formula & symmetry & functional & result \\
\hline
Ni1 O6 Pd2 Se1 & C2/c, #15 & r2SCAN+U shifted to the HSE06 gap & refractive index at 589 nm at 24° to the c axis 4.62; refractive index along the b axis at 589 nm 3.61; n (λ = 589 nm, E at 40° to a) 3.55 \\
Ba5 Bi4 & Cmce, #64 & r2SCAN shifted to the HSE06 gap+SOC & refractive index at 589 nm for light polarized along a 3.38; refractive index along the b axis at 589 nm 3.33; nc(589 nm) 3.12 \\
C₉H₁₂F₉OP & R3c, #161 & r2SCAN+rVV10 shifted to the HSE06 gap & n⊥c (λ = 589 nm) 1.50; nc(589 nm) 1.51 \\
Cd1 Cl6 Li1 Y1 & P-31c, #163 & r2SCAN+rVV10 shifted to the HSE06 gap & n⊥c (λ = 589 nm) 1.83; nc(589 nm) 1.81 \\
C₁₀H₁₂Se₄ & P2₁/c, #14 & r2SCAN+rVV10 shifted to the HSE06 gap & n (λ = 589 nm, E at 32° to a) 1.77; refractive index along the b axis at 589 nm 2.05; refractive index at 589 nm at 37° to the c axis 2.18 \\
Ca1 Mg1 Np2 O8 & Cmmm, #65 & r2SCAN shifted to the HSE06 gap & refractive index at 589 nm for light polarized along a 2.19; refractive index along the b axis at 589 nm 1.92; nc(589 nm) 2.31 \\
Sr2PbPuO6 & P21/c & r2SCAN shifted to the HSE06 gap & n (λ = 589 nm, E at 16° to a) 2.55; refractive index along the b axis at 589 nm 2.63; refractive index at 589 nm at 51° to the c axis 2.75 \\
Ca1 La1 O6 Ti2 & P2, #3 & r2SCAN+U shifted to the HSE06 gap & refractive index along the b axis at 589 nm 1.30; refractive index at 589 nm for light polarized along a 1.29; nc(589 nm) 2.13 \\
Al2 Ba1 P2 & P2₁/c, #14 & r2SCAN shifted to the HSE06 gap & n(589 nm) nearly ⊥ bc 3.57; refractive index at 589 nm at 6° to the c axis 3.83; refractive index along the b axis at 589 nm 3.93 \\
F6 Hg1 K1 Pd1 & C2, #5 & r2SCAN shifted to the HSE06 gap & refractive index at 589 nm at 17° to the c axis 1.55; n (λ = 589 nm, E at 19° to a) 1.64; refractive index along the b axis at 589 nm 1.66 \\
C₆H₁₆B₁₀ & P-1, #2 & r2SCAN+rVV10 shifted to the HSE06 gap & n (λ = 589 nm, E at 40° to a) 1.74; n (λ = 589 nm, E at 58° to a) 1.77; refractive index n at 33° from [010] (λ = 589 nm) 1.83 \\
Cd1 Cl8 Pb2 Sn1 & P2/m, #10 & r2SCAN shifted to the HSE06 gap+SOC & refractive index at 589 nm at 30° to the c axis 2.14; n (λ = 589 nm, E at 30° to a) 2.16; refractive index along the b axis at 589 nm 2.16 \\
AgMg2NpO6 & R3 & r2SCAN shifted to the HSE06 gap & n⊥c (λ = 589 nm) 3.67; nc(589 nm) 3.51 \\
K3ClF6 & P21/c & r2SCAN shifted to the HSE06 gap & refractive index at 589 nm at 36° to the c axis 1.37; refractive index along the b axis at 589 nm 1.60; n (λ = 589 nm, E at 50° to a) 1.61 \\
TaVSe3 & C2/m & r2SCAN+rVV10 shifted to the HSE06 gap & refractive index n at 39° from [010] (λ = 589 nm) 3.31; refractive index n at 52° from [010] (λ = 589 nm) 3.41; refractive index at 589 nm at 25° to the c axis 3.47 \\
Cl6 Cs1 Pb1 Sc1 & P312, #149 & r2SCAN shifted to the HSE06 gap+SOC & n⊥c (λ = 589 nm) 1.80; nc(589 nm) 1.73 \\